r²SCAN+rVV10 predicts that glassy 41.7In2O3–37.9SiO2–9.8Al2O3–10.6ZnO (mol%) (remark: a learned potential made the glass; this method failed its lab check; its conductivities tend to be low) has an Allen-Feldman thermal conductivity at 300 K of 0.667 W/mK and a thermal diffusivity α at 300 K of 0.289 mm²/s. r²SCAN+rVV10 gives glassy Ge45Te55 (remark: a learned potential made the glass; this method failed its lab check; its conductivities tend to be low) an Allen-Feldman thermal conductivity at 300 K of 0.171 W/mK and a thermal diffusivity α at 300 K of 0.131 mm²/s. r²SCAN+rVV10 gives glassy C79H21 (mass density 2.171 g cm⁻³) (remark: a learned potential made the glass; this method failed its lab check; its conductivities tend to be low) an Allen-Feldman thermal conductivity at 300 K of 1.45 W/mK and a thermal diffusivity α at 300 K of 0.808 mm²/s. r²SCAN+rVV10 predicts that glassy 59SiO2–15.6Al2O3–25.4CaO (mol%) (remark: a learned potential made the glass; this method failed its lab check; its conductivities tend to be low) has an Allen-Feldman thermal conductivity at 300 K of 0.948 W/mK and a thermal diffusivity α at 300 K of 0.467 mm²/s. r²SCAN+rVV10 gives glassy Ge28Sn8Te64 (remark: a learned potential made the glass; this method failed its lab check; its conductivities tend to be low) an Allen-Feldman thermal conductivity at 300 K of 0.150 W/mK and a thermal diffusivity α at 300 K of 0.124 mm²/s. r²SCAN+rVV10 gives amorphous Si77Al13La10 oxide (remark: a learned potential made the glass; the cells have voids; this method failed its lab check; its conductivities tend to be low) an Allen-Feldman thermal conductivity at 300 K of 0.816 W/mK and a thermal diffusivity α at 300 K of 0.454 mm²/s. r²SCAN+rVV10 predicts that glassy Hf0.9Lu0.1O0.78N0.78 (remark: a learned potential made the glass; this method failed its lab check; its conductivities tend to be low) has an Allen-Feldman thermal conductivity at 300 K of 0.828 W/mK and a thermal diffusivity α at 300 K of 0.337 mm²/s. r²SCAN+rVV10 gives amorphous Al58Si42 oxynitride with 50% N (remark: a learned potential made the glass; this method failed its lab check; its conductivities tend to be low) an Allen-Feldman thermal conductivity at 300 K of 1.34 W/mK and a thermal diffusivity α at 300 K of 0.595 mm²/s. r²SCAN+rVV10 predicts that amorphous Sb36Ge8Te56 (remark: a learned potential made the glass; this method failed its lab check; its conductivities tend to be low) has an Allen-Feldman thermal conductivity at 300 K of 0.154 W/mK and a thermal diffusivity α at 300 K of 0.132 mm²/s. r²SCAN+rVV10 gives glassy Si0.67La0.33O0.937N0.599 (remark: a learned potential made the glass; this method failed its lab check; its conductivities tend to be low) an Allen-Feldman thermal conductivity at 300 K of 0.708 W/mK and a thermal diffusivity α at 300 K of 0.357 mm²/s. r²SCAN+rVV10 gives glassy SiO1.24N0.507 (remark: a learned potential made the glass; the cells have voids; this method failed its lab check; its conductivities tend to be low) an Allen-Feldman thermal conductivity at 300 K of 0.964 W/mK and a thermal diffusivity α at 300 K of 0.554 mm²/s. r²SCAN+rVV10 gives glassy 59.5HfO2–32.4TiO2–8.1Y2O3 (mol%) (remark: a learned potential made the glass; this method failed its lab check; its conductivities tend to be low) an Allen-Feldman thermal conductivity at 300 K of 0.865 W/mK and a thermal diffusivity α at 300 K of 0.339 mm²/s. r²SCAN+rVV10 predicts that an amorphous solid of 10.6% BaO, 42.3% Bi2O3, 47.1% SiO2 by moles (remark: a learned potential made the glass; this method failed its lab check; its conductivities tend to be low) has an Allen-Feldman thermal conductivity at 300 K of 0.447 W/mK and a thermal diffusivity α at 300 K of 0.234 mm²/s. r²SCAN+rVV10 gives glassy 76.1ZrO2–8.7La2O3–15.2SiO2 (mol%) (remark: a learned potential made the glass; this method failed its lab check; its conductivities tend to be low) an Allen-Feldman thermal conductivity at 300 K of 0.885 W/mK and a thermal diffusivity α at 300 K of 0.375 mm²/s. r²SCAN+rVV10 gives amorphous Si60Bi25Hf15 oxide (remark: a learned potential made the glass; this method failed its lab check; its conductivities tend to be low) an Allen-Feldman thermal conductivity at 300 K of 0.530 W/mK and a thermal diffusivity α at 300 K of 0.282 mm²/s. r²SCAN+rVV10 gives glassy Ge40Te37S23 (remark: a learned potential made the glass; this method failed its lab check; its conductivities tend to be low) an Allen-Feldman thermal conductivity at 300 K of 0.158 W/mK and a thermal diffusivity α at 300 K of 0.119 mm²/s.